Ga$_{2}$Pd$_{3}$Hf (P-3m1), neutral Pd vacancy defect (VPd) (next to 7 Ga, 1 Hf and 6 Pd), 36 atoms/cell; DFT-r2SCAN; average outward movement of the atoms coordinating the defect site -0.041 Å; maximum change in position of a host atom 0.200 Å
IrPbNaH$_{6}$ (F-43m); optB88-vdW (remark: doubtful: it includes the strain energy of another functional's geometry); formation energy from the elements -0.2 eV atom⁻¹
TiHf2TaSe8 (P2/m); DFT (LDA); electronic DOS in a window of about ±0.4 eV centered on the Fermi energy 0.390 states/eV per atom
SnHfS$_{4}$ (P2$_{1}$/m), ultrathin sheet, 2 ML; HSE12; valence band maximum below the vacuum level 7.4 eV
SnMn$_{2}$S$_{6}$ (C2/m); rVV10; mean atomic volume 20 Å³/atom
GaIn$_{5}$P$_{5}$As (P3m1); HISS; calculated widest band gap in the vicinity of the Fermi level 1.348 eV; calculated E$_{gap}$ (HOMO-LUMO) 1.348 eV
Pt$_{2}$MgSrSi$_{2}$ (P-3m1); DFT-HSE06; electronic DOS in a window of about ±0.4 eV centered on the Fermi energy 0.304 states/eV per atom
Zr$_{4}$N$_{4}$At$_{3}$I (Fmm2); HSE06+D3; energy of mixing ΔE$_{mix}$ (reference states: ZrNAt and ZrNI, both in space group Pmmn) -0.088 meV per atom